First-principles data

## monoclinic O₃V₂ (C2/m, No. 12), (100) face, 14.9 Å thick
r2SCAN results
surface energy: 1.26 J/m²

## orthorhombic HgTe₃Zn₂ (Imm2, No. 44), (010) face, 19.7 Å thick
r2SCAN results
surface energy: 0.30 J/m²

## Zr2AlN (R-3m), (11-20) surface, 6.4 Å film
optPBE-vdW results
remark: doubtful: it includes the strain energy of another functional's geometry
surface energy: 1.90 J/m²

## triclinic MgO₃Ti (P1̄, No. 2), (010) face, 9.7 Å thick
HSE06 results
surface energy: 1.09 J/m²

## cubic RuV₃ (Fm3̄m, No. 225), (110) face, 10.4 Å thick
HISS results
remark: doubtful: it includes the strain energy of another functional's geometry
surface energy: 3.20 J/m²

## orthorhombic GeY (Pnma, No. 62), (100) face, 15.8 Å thick
SevenNet-l3i5 (machine-learned potential) results
surface energy: 1.12 J/m²

## hexagonal C₂GaGeSc₄ (P6̄m2, No. 187), (112̄0) face, 6.5 Å thick
r²SCAN+SOC results
remark: doubtful: it includes the strain energy of another functional's geometry
surface energy: 1.39 J/m²

## rhombohedral Ni₃Pt (R3̄m, No. 166), (101̄0) face, 6.8 Å thick
HSE06 results
remark: doubtful: it includes the strain energy of another functional's geometry
surface energy: 1.79 J/m²